Calculated properties

Task: estimate the WC result for cooperite (platinum monosulfide) (biaxially strained by -1.5% in the (001) plane).
Answer: total energy per atom referenced to zero strain 4.240 meV per atom and mean in-plane stress (negative in compression) -2.386 GPa

Q: What does PET-OMAD-S (machine-learned potential) give for Mg3Y4Sn (R-3m) (-0.8% [11-20] uniaxial strain)?
A: The total energy per atom referenced to zero strain is 0.246 meV per atom and the tension-positive uniaxial stress is -0.382 GPa.